DFT results

r2SCAN+rVV10 gives MoVPtWSe8 (P2) a mean bond length at the Pt site for 6-fold coordination of 2.502 Å and a mean bond length at the W site for 6-fold coordination of 2.555 Å.

r2SCAN+D3(BJ) predicts that Pt2SnS6 (No. 12) has a mean bond length at the Pt site for 6-fold coordination of 2.389 Å.